DFT results

CuAl2-type Cr2B by DFT-PBEsol → E_f -0.42 eV/atom
ScInTe2 (P-3m1), 1 + 1 superlattice by DFT (LDA) (remark: doubtful: it includes the strain energy of another functional's geometry) → E_f -0.82 eV/atom